| crystal | space group | system | theory | remark | result |
|---|---|---|---|---|---|
| Au₉CuIn₂ | P4/mmm | Hg substitutional on Au (site 3 of 4), 1 in every 18 substituted | HSE | - | density of states within about 0.4 eV of the Fermi energy 0.268 states/eV per atom |
| hexagonal BaFeO₃ | - | Y substitutional on Ba (site 2 of 2), 1 in every 6 substituted | r²SCAN | - | density of states within about 0.4 eV of the Fermi energy 0.202 states/eV per atom; DOS spin polarization near EF -75.53 %; net spin magnetic moment per cell 21 μB; largest single-site spin moment (m_max) 3.808 μB |
| Ru2Co3NiAl6 | Pmmm | Ga substituting for Al (next to 6 Al, 4 Co, 2 Ni and 2 Ru), 1 in 12 | HSEsol | - | density of states within about 0.4 eV of the Fermi energy 0.265 states/eV per atom; DOS spin polarization near EF -11.67 %; net spin magnetic moment per cell 4.324 μB; largest single-site spin moment (m_max) 1.223 μB |
| LaY₅As₆ | C2/m | neutral La-on-Y antisite (site 3 of 3), 36-atom host supercell | HSE | - | density of states within about 0.4 eV of the Fermi energy 0.062 states/eV per atom |
| Pt₂CuAl | P4/mmm | Zn substitutional on Al, 1 in every 8 substituted | r2SCAN+SOC | - | density of states within about 0.4 eV of the Fermi energy 0.233 states/eV per atom |
| fluorite-type PtSn₂ | Fm3̄m | W substitutional on Pt, 1 in every 8 substituted | HISS | - | density of states within about 0.4 eV of the Fermi energy 0.291 states/eV per atom |
| Ta4NbCN4 | P3m1 | - | LAK | - | density of states within about 0.4 eV of the Fermi energy 0.298 states/eV per atom |
| ZrNi₄P₂ | P4₂/mnm | - | HSEsol | - | density of states within about 0.4 eV of the Fermi energy 0.496 states/eV per atom |
| MgYPd | P-62m | Cd substituting for Mg, 1 in 9 | LDA | - | density of states within about 0.4 eV of the Fermi energy 0.745 states/eV per atom |
| C15 PuIr₂ | - | La substitutional on Pu, 1 in every 8 substituted | GGA-PBEsol | - | density of states within about 0.4 eV of the Fermi energy 1.980 states/eV per atom; DOS spin polarization near EF 69.64 %; net spin magnetic moment per cell 33.4 μB; largest single-site spin moment (m_max) 4.738 μB |
| ordered Mg₂In₂.₅Ga₀.₅ | P1̄ | - | rMS-RPBEl | - | density of states within about 0.4 eV of the Fermi energy 0.383 states/eV per atom |
| CoCrFeO4 | Imma | Ni substituting for Fe, 1 in 4 | HSE | not the ground state; doubtful: the run may have ended in a false, metastable or unconverged electronic or spin state | density of states within about 0.4 eV of the Fermi energy 0.061 states/eV per atom; DOS spin polarization near EF 97.50 %; net spin magnetic moment per cell 36 μB |